First-principles data

According to r²SCAN, Hf4C2SO (C2/m) has a unit-cell edge length a of 5.748 Å, a b-axis lattice constant of 3.315 Å, a c lattice constant of 11.49 Å, a calculated density of 12.09 g/cm3, an average nearest-neighbor distance of 2.320 Å and an average distance from Hf to its 3 nearest neighbors of 2.254 Å.
According to MACE-MPA-0 (machine-learned potential), Sc2Co3Cu4 (Fmmm) has a heat of formation of -0.22 eV atom⁻¹.
According to LDA, a neutral O vacancy (site 1 of 7) in CaCrP2O7 (P-1) (44-atom cell) (remark: not the ground state) has a total magnetic moment per cell of 16 μB and a largest on-site spin moment of 4.031 μB.
According to r²SCAN, an aluminum atom occupying a magnesium lattice site (AlMg) (next to 3 In, 3 Ir, 4 Mg and 1 Ni) in Mg4IrNiIn2 (P-6m2) (25% Al doping) has a unit-cell edge length a of 4.521 Å, a c lattice constant of 8.253 Å, a mean dopant–neighbour distance over the 11 closest atoms of 2.900 Å and a relative change in volume per atom of -3.209 %.
According to HSE06, the (110) facet of high-pressure orthorhombic iron tetraphosphide (8.9 Å thin film) has a VBM depth below vacuum of 6.01 eV.
According to GGA-PBEsol, the (11-20) facet of Co5Pd3 (P3m1) (5.2 Å thin film) has a vacuum work function of 4.68 eV.
According to r²SCAN, the (100) facet of Ba3Al2Ge2 (Immm) (10.8 Å thin film) has an average DOS within approximately ±0.2 eV of the Fermi level of 0.916 states/eV per atom.
At the GGA-PBEsol level, the (100) facet of YFe4Si2 (P42/mnm) (7.0 Å thin film) shows an average nearest-neighbor distance of 2.355 Å, a vertical distance between the film's topmost and bottommost nuclei of 6.615 Å and a minimum distance between any two atoms of 2.241 Å.
According to vdW-DF, the (11-20) facet of Na2TaVSe4 (P-6m2) (5.2 Å thin film) (remark: doubtful: it includes the strain energy of another functional's geometry) has a surface energy of 0.55 J/m².
At the PET-MAD-S 1.6 (machine-learned potential) level, Sc5SiSe3S (Cm) shows a heat of formation of -1.72 eV atom⁻¹.
According to HSE03, the (100) facet of Cs2RhF4Cl2 (I4/mmm) (10.4 Å thin film) has an electron affinity (EA) of 5.62 eV.
At the HSE06 level, a neutral vacant oxygen site (VO) in Ba2ZrFeO6 (I4/mmm) (30-atom simulation cell) shows an average DOS within approximately ±0.4 eV of the Fermi level of 0.089 states/eV per atom, a spin polarisation near the Fermi level of 99.05 %, a total magnetic moment per cell of 14 μB and a largest on-site spin moment of 4.087 μB.
According to r²SCAN, the (10-10) surface of Ba2Au6Ge3 (P-62m) (6.8 Å film) has a vacuum work function of 2.98 eV.
According to r²SCAN, Ba8ZnGa2 (P-1) has a unit-cell edge length a of 5.842 Å, a b-axis lattice constant of 8.099 Å and a c lattice constant of 10.92 Å.
At the HISS level, MgScIrPt (P4mm) shows an average DOS within approximately ±0.4 eV of the Fermi level of 0.163 states/eV per atom.
According to PET-OMat-S (machine-learned potential), CrPd5Au6 (Immm) (remark: not the ground state) has a V/N of 16.5 Å³ per atom.
At the MACE-MPA-0 (machine-learned potential) level, NaSiGe5 (Cmc21) (remark: doubtful: it relaxed to a cell whose proportions differ from the given one's by over 8%) shows a V/N of 21.9 Å³ per atom.
At the BEEF-vdW level, Zr6FeCo5 (Cmmm) shows a total magnetic moment per atom of 0.41 μB/atom.
At the HSE03 level, Fe5Pt4Pd (P4/mmm) shows a total magnetic moment per atom of 1.83 μB/atom.
At the GAM level, a scandium atom occupying a zirconium lattice site (ScZr) in Zr4AuAs (P4/mcc) (1 out of 16) shows an average DOS within approximately ±0.4 eV of the Fermi level of 0.857 states/eV per atom.
According to r²SCAN, Sn substituting for In in InPS2Se2 (P1) (1 in 6) (remark: doubtful) has a ΔE_sub of 1.45 eV.
At the optPBE-vdW level, a neutral vacant nickel site (VNi) (next to 4 Fe and 8 Ni) in MnFeNi6 (P4/mmm) (32-atom simulation cell) shows an average DOS within approximately ±0.4 eV of the Fermi level of 0.905 states/eV per atom, a spin polarisation near the Fermi level of -15.09 %, a total magnetic moment per cell of 37.65 μB and a largest on-site spin moment of 3.228 μB.
According to HSE06, Zn4S2SeTe (P3m1) has a calculated largest eigenvalue gap in the neighborhood of the Fermi level of 1.263 eV and a calculated energy gap between occupied and unoccupied states of 1.263 eV.
At the r²SCAN level, the (110) facet of Zr5Mo (P4/mmm) (4.7 Å thin film) shows a surface energy of 1.51 J/m².